| Crystal | Space group | Case | Method | Remark | Effective mass of electrons [mₑ] | experimental value |
|---|---|---|---|---|---|---|
| Ca<sub>4</sub>Zr<sub>3</sub>O<sub>10</sub> | I4/mmm | under 2 GPa pressure | DFT (PBEsol) | - | 0.52 | - |
| ZnHgV2O7 | C2 | C2 order with 33% unlike pairs | DFT (r2SCAN) | doubtful: two programs disagree under PBEsol | 1.64 | - |
| LuScCu2O2Se2 | P4mm | - | LDA+U | - | 1.69 | - |
| Ca<sub>2</sub>AsN<sub>3</sub> | Cmc2<sub>1</sub> | - | DFT (PBEsol) | doubtful | 0.40 | - |
| TiGeO4 | I-4 | - | DFT (PBEsol) | - | 2.05 | - |
| ZrGe<sub>2</sub>Si<sub>3</sub>N<sub>8</sub> | Pm | - | DFT (PBEsol) | - | 0.49 | - |
| Pb₂UP₂O₁₀ | C2/m | - | HISS | doubtful: it relaxed to a cell whose proportions differ from the given one's by over 8% | 8.77 | - |
| CsNaOsO<sub>4</sub> | I-4 | - | vdW-DF3-opt1 | - | 3.22 | - |
| KNaSr2Cl6 | R3 | +2.25% uniaxial strain along [11-20], other dimensions held | DFT (PBEsol) | - | 0.43 | - |
| C<sub>8</sub>H<sub>14</sub>O<sub>4</sub> | P1 | biaxial ε<sub>∥</sub> = -1%, (010) plane | HSE06+D3(BJ) | doubtful: the cell may not be fully relaxed | 6.15 | - |
| Cs<sub>5</sub>AuO<sub>2</sub>S | P4/mmm | - | DFT (r2SCAN) | - | 1.00 | - |
| TiSHCl | R3m | - | mTASK | - | 1.99 | - |
| KLiNb<sub>2</sub>S<sub>6</sub> | R3 | biaxial ε<sub>∥</sub> = +2%, (10-10) plane | DFT (PBEsol) | doubtful | 1.11 | - |
| Ca<sub>2</sub>AlNbO<sub>6</sub> | Fm-3m | - | DFT (r2SCAN) | - | 0.86 | - |
| high quartz (silicon(IV) oxide) | - | - | GLLB-SC | - | 0.57 | SiO2 (amorphous): electron mass = 0.5 m_e (film, tunnelling effective mass, thermally grown thin oxide, Fowler-Nordheim tunnelling) |
| HgCdZnSe<sub>3</sub> | Imm2 | - | HLE17 | - | 0.10 | - |
| zinc blende cadmium monosulfide | - | - | v2-sregTM | - | 0.14 | CdS (wurtzite, P63mc): electron mass = 0.205 m_e (single crystal, exciton magneto-absorption) |
| CdMg7S6Se2 | P3m1 | +2% biaxial strain in the (0001) plane | DFT (PBEsol) | - | 0.24 | - |
| lithium trisilicate (Li<sub>2</sub>Si<sub>3</sub>O<sub>7</sub>) | Pbcm | +1.6% [100] uniaxial strain, lateral dimensions fixed | r2SCAN+rVV10 | - | 0.55 | - |
| Cu<sub>2</sub>InAlO<sub>4</sub> | P2/m | under 1.5 GPa pressure | DFT (PBEsol) | - | 0.57 | - |
| W2Mo2Se3Te5 | Cm | - | rev-vdW-DF2 | doubtful | 0.51 | - |
| C<sub>4</sub>H<sub>7</sub>I<sub>2</sub>NS<sub>2</sub> | Cc | under 5 GPa pressure | MS-PBEl | doubtful | 5.09 | - |
| KAlSeS | P1 | - | TM | - | 0.31 | - |
| C<sub>6</sub>H<sub>5</sub>NO<sub>3</sub> | P2<sub>1</sub>/m | - | rev-vdW-DF2 | doubtful | 2.70 | - |
| Cd<sub>3</sub>HgSSe<sub>3</sub> | P3m1 | - | DFT (r2SCAN) | - | 0.07 | - |
| C9H5N | P-1 | +3% biaxial strain in the (010) plane | rVV10 | doubtful: the cell may not be fully relaxed | 1.94 | - |
| LiNbIrTl | F-43m | on the lattice of LiNbIrAl | MVS | - | 0.36 | - |
| CSe2 | Cmce | - | DFT (LDA) | - | 0.78 | - |
| Mg<sub>2</sub>Zn<sub>5</sub>O<sub>7</sub> | Imm2 | Imm2 ordering, 29% unlike pairs | SOGGA | - | 0.20 | - |
| Al<sub>2</sub>SnTe | I-42d | keeping the Al<sub>2</sub>SnSe lattice | hybrid DFT (HSE06) | - | 0.36 | - |
| HfPtSSe<sub>3</sub> | Cm | - | LMBJ | - | 0.54 | - |
| CdHgZn<sub>2</sub>Te<sub>4</sub> | Aem2 | Cm ordering, 62% unlike pairs | DFT (r2SCAN) | - | 0.07 | - |